Calculated properties

When Sc5C3N in #186 (applied [0001]–[1-100] shear of +1.5%) is calculated with DFT-r2SCAN, the lowest ω_opt(Γ) (< 0 if imaginary) is 41.44 1/cm.